First-principles data

[rev-vdW-DF2] clean Cu(110), ordered monolayer of the amine C18H39N (R-NH2 → RNH2*, R = octadecyl), coverage 4.46 molecules nm⁻², 2 per surface cell (remark: this kind of calculation missed its lab check; such tilts were far too large): mean tilt angle θ of the tails relative to the surface normal = 38 deg
[r²SCAN ΔSCF on r²SCAN+rVV10 geometries] hydroxyl-covered monoclinic HfO2(001) with a bridging OH density of 7.6 × 10¹⁴ cm⁻², C atom (in C4HF6; bonded to H, F and 2 C) of reacted hexafluorobutadiene (turned into C4HF6 (with H from the slab, on Hf and O)), adsorption density 0.95 nm⁻² (remark: not checked against measurements; other products may be lower): core-level C 1s binding-energy shift relative to C bonded to 2 C and F in gaseous C4F6 = -1.22 eV, initial-state part of the C 1s shift (relative to C bonded to 2 C and F in gaseous C4F6) = 0.01 eV, final-state (screening) part of the C 1s shift (relative to C bonded to 2 C and F in gaseous C4F6) = -1.23 eV
[r2SCAN meta-GGA] cassiterite (SnO2), Si-for-Sn substitution (Si(Sn)), total spin moment of 1 μB in the +1 charge state and 0 μB in the 0 charge state (remark: one charge would lose its carrier to a band; such values missed their lab check): ħω_eff, charge state q = +1, along the +1/0 configuration coordinate = 23 meV, E_rel (q = 0, from the q = +1 geometry) = 0.37 eV, Huang-Rhys parameter for charge state 0, from the relaxed geometry of charge state +1 = 6.1, ħω_eff, charge state q = 0, along the +1/0 configuration coordinate = 38 meV, emission FWHM at 0 K for electron capture in charge state +1 = 0.39 eV
[scalar-relativistic ωB97M-V] an isolated pair of neutral Hf and Tl atoms, lowest electronic state found, relative to the separate atoms (remark: not checked against measurements): pair potential V(r) at r = 0.45 Å = 7705.6 eV, pair potential V(r) at r = 0.5 Å = 5402.4 eV, pair potential V(r) at r = 0.6 Å = 2756.0 eV, pair potential V(r) at r = 0.7 Å = 1522.6 eV, pair potential V(r) at r = 0.8 Å = 880.2 eV, pair potential V(r) at r = 0.9 Å = 527.2 eV
[GGA-PBEsol] Ti/Rh(111) (single adatom, 3% biaxial tensile strain) (remark: not checked against measurements): adatom migration barrier for hopping in the most favorable direction = 0.312 eV
[r2SCAN meta-GGA] Mg at the fcc Al Σ13 (510)[001] symmetric tilt boundary, replacing Al at the most compressed boundary site, coverage of one solute atom per 1.22 nm² (remark: this method missed its lab check): dopant or impurity segregation energy, bulk Al substitutional site as zero (negative if trapped) = 0.43 eV
[r2SCAN meta-GGA] amorphous mixed oxide of indium, gallium and zinc in the atomic proportions 5:1:3, In atom (bonded to 5 O; 3.87 Å from the defect) at interstitial H (charge -1; as H on metal; nearest metals Zn at 1.7 Å, In at 1.9 Å, Zn at 2.5 Å, Ga at 2.9 Å and In at 3.2 Å) (remark: such values missed their lab check, which had only other elements; a learned potential made the glass; usually not the lowest form at this charge): QCC C_Q for In-115 = 247 MHz, quadrupolar asymmetry parameter η_Q = 0.69
[ωB97M(2) with measured sublimation enthalpies] reaction Pt(acac)2(g) + 5 H2(g) → Pt(s) + 4 CO(g) + 6 CH4(g), acac: acetylacetonate (remark: the same calculation in ωB97M-V missed its lab check): ΔH_rxn(298 K) = -2.96 eV
[RPBE//rev-vdW-DF2] C2H6(a) → C2H5(a) + H(a) on RuAl(110)-Al/Ru: transition-state energy relative to the gas-phase reactant = 0.92 eV
[rev-vdW-DF2] CH3N* dissociating to CH3* + N* on Al/Cu-terminated θ-CuAl2(101) (remark: not checked against measurements; the surface itself rearranges): energy change of the surface reaction, each species adsorbed on its own = -0.41 eV
[RPBE + harmonic transition-state theory on rescaled rev-vdW-DF2 geometries and vibrations] inward hopping of H at the Si termination of PtSi(011), axes b < a < c, the most weakly bound atom of an adsorbed layer of 10.1 H atoms/nm² (8 per cell), with the others left on the surface, from its most stable site on the surface to that up to 2.37 Å deep, no tunneling (remark: not checked against measurements; metastable, as a structure with two adatoms bonded lies lower): log₁₀(k/s⁻¹) at 200 °C = -1.0, log₁₀(k/s⁻¹) at 300 °C = 1.4, log₁₀(k/s⁻¹) at 400 °C = 3.1
[r²SCAN+rVV10] near-interface Si dangling bond with one Ge and two Si back-bonds under HfO2/SiO2 on Si-strained Si0.75Ge0.25(001), 0.4 Å into the Si0.75Ge0.25 from interface 1, the upper (001) face of Si0.75Ge0.25 against SiO2, total charge 0, reaction: Si-H + HF → Si-F + H2 (remark: one path at one site in one model; not checked against measurements): ΔE‡ (forward) = 2.22 eV, reverse barrier = 2.46 eV, reaction energy = -0.25 eV
[BEEF-vdW on rev-vdW-DF2 geometries] 4H-SiC(0001):OH, with a 1:1 ratio of OH to top-layer Si atoms, ordered monolayer of the aminosilane C11H19NSi (O-H* + R-SiMe2(NMe2) → O-SiMe2R* + HNMe2, R = benzyl), coverage 3.05 molecules nm⁻², 2 per surface cell (remark: this kind of calculation missed its lab check; on the hexagonally stacked one of this polytype's two terraces; such changes were mostly too negative; the uncoated slab has two close forms, which differ in work function): work function shift ΔΦ on coating (vacuum-level step, excluding band bending) = -0.15 eV
[r2SCAN meta-GGA] an O vacancy near the interface of amorphous HfO2 on amorphous Al2O3, 3.0 Å into the amorphous HfO2 from interface 1, at a site bonded to 3 Hf (remark: one site in one model; a metastable level in HSE06; not converged with the cell's size; a lower structure may be missing; the same calculation in HSE06 missed its lab check): thermodynamic charge-state transition energy (+2/+1) measured from the valence band top of amorphous HfO2 = 3.30 eV
[r²SCAN+rVV10] (111) face of silicon with one OH grafted onto each outermost silicon atom, gain peak (mostly the antisymmetric Si-O stretch of O bonded to two Si) in the infrared difference spectrum (after less before, reacting groups only, field normal to the surface, 20 cm-1 line width) of the step O-H* + SiMe3(NMe2) → O-SiMe3* + HNMe2, cell area 1.2 nm² (remark: an idealized termination; the product may have lower forms): band position (harmonic approximation) = 1089 cm^-1
[HSE06 (partly with r²SCAN force constants) + T-matrix and Boltzmann transport] wurtzite GaN in P63mc, Li on Ga's site, neutral, 2 unpaired electrons, 1e20 defects/cm³, averaged over directions (remark: the same calculation in r2SCAN missed its lab check; leaves out scattering by the defect's spin or reorientation; the change in the bonds probably reaches beyond the atoms calculated; from a small supercell, whose images affect the defect strongly; rough, as its distortion may be an artifact of one k-point): k_L (T = 300 K, boundary scattering length 20 nm) = 15.0 W m-1 K-1, k_L (T = 300 K, boundary scattering length 100 nm) = 28.8 W m-1 K-1, k_L (T = 300 K, boundary scattering length 1000 nm) = 49.7 W m-1 K-1